Computed values

We ran HSEsol on popovite (Cu5O2(AsO4)2) and found that its total magnetic moment per atom is 0.00 μB/atom.
When rhombohedral Ti2In2N [R-3m] is calculated with r2SCAN, the total magnetic moment per atom is 0.00 μB/atom.
We ran r2SCAN+rVV10 on rhombohedral ZnInSbSe [R3m] and found that its total magnetic moment per atom is 0.00 μB/atom.
When hexagonal NdIr3Ga2 [P6/mmm] is calculated with r2SCAN (remark: 4f moments left out), the total magnetic moment per atom is 0.00 μB/atom.
We ran r2SCAN on NaCaBN2 [I-4m2] and found that its total magnetic moment per atom is 0.00 μB/atom.
We ran r2SCAN+rVV10 on Sr2Bi2Te5 [P-3m1] and found that its total magnetic moment per atom is 0.00 μB/atom.
When hexagonal Cs3OBr [P63/mmc] is calculated with r2SCAN+rVV10, the total magnetic moment per atom is 0.00 μB/atom.
When inverse spinel magnesium gallate [Imma] is calculated with r2SCAN+U, the total magnetic moment per atom is 0.00 μB/atom.
When rhombohedral ZnAlAsSe [R3m] is calculated with r2SCAN, the total magnetic moment per atom is 0.00 μB/atom.
We ran r2SCAN on orthorhombic VCoB3 [Cmcm] and found that its total magnetic moment per atom is 0.00 μB/atom.
We ran HSE06 on rhombohedral K2Pb3MnO8 [R3m] and found that its total magnetic moment per atom is 0.00 μB/atom.
We ran r2SCAN on rhombohedral HfNb2C2 [R-3m] and found that its total magnetic moment per atom is 0.00 μB/atom.
When orthorhombic Cs2P3 [Fmmm] is calculated with r2SCAN, the total magnetic moment per atom is 0.00 μB/atom.
We ran r2SCAN on cubic iron monosilicide (FeSi) [Pm-3m] and found that its total magnetic moment per atom is 0.00 μB/atom. In experiments on FeSi (phase not stated), the saturation moment per atom is 0.1 μB (5 K, disordered alloy, per Fe atom, magnetisation measurements).
When monoclinic Mn2Te3O8 [C2/c] is calculated with r2SCAN+U, the total magnetic moment per atom is 0.00 μB/atom.
We ran r2SCAN on monoclinic Cu2HgSiTe3Se [Cm] and found that its total magnetic moment per atom is 0.00 μB/atom.
We ran r2SCAN on tetragonal Ti2MnCo5B2 [P4/mbm] (remark: the magnetic order is undecided) and found that its total magnetic moment per atom is 0.54 μB/atom.
When rhombohedral MnPd3Cu4 [R-3m] is calculated with r2SCAN, the total magnetic moment per atom is 0.58 μB/atom.
We ran r2SCAN on beta-carbon nitride and found that its total magnetic moment per atom is 0.00 μB/atom.
When monoclinic Ti2TaO6 [C2/m] is calculated with r2SCAN+U, the total magnetic moment per atom is 0.00 μB/atom.
We ran r2SCAN on orthorhombic LiSrCl3 [Pnma] and found that its total magnetic moment per atom is 0.00 μB/atom.
When LaV3O9 [C2221] is calculated with HSEsol, the total magnetic moment per atom is 0.00 μB/atom.
We ran r2SCAN on L12 TaCo3 [Pm-3m] and found that its total magnetic moment per atom is 0.46 μB/atom.
When orthorhombic ZnMn11O16 [C222] is calculated with r2SCAN+U (remark: the magnetic order is undecided), the total magnetic moment per atom is 0.18 μB/atom.
When pyrochlore yttrium dititanate is calculated with r2SCAN, the total magnetic moment per atom is 0.00 μB/atom.
When ZnBeSi2N4 [I-4] is calculated with r2SCAN, the total magnetic moment per atom is 0.00 μB/atom.
When Er6Cu16Al7 [Fm-3m] is calculated with r2SCAN (remark: 4f moments left out), the total magnetic moment per atom is 0.00 μB/atom.
When monoclinic potassium scandium diphosphate (KScP2O7) [P21/c] is calculated with r2SCAN, the total magnetic moment per atom is 0.00 μB/atom.
When tetragonal Rb6O2Te [P4/mmm] is calculated with r2SCAN, the total magnetic moment per atom is 0.00 μB/atom.
We ran r2SCAN on orthorhombic KLi2FeO3 [Cmcm] and found that its total magnetic moment per atom is 0.00 μB/atom.
We ran r2SCAN on orthorhombic Zr4CoN2 [Cmcm] (remark: the magnetic order is undecided) and found that its total magnetic moment per atom is 0.00 μB/atom.
When tetragonal CePdPtGe2 [P4/nmm] is calculated with r2SCAN, the total magnetic moment per atom is 0.00 μB/atom.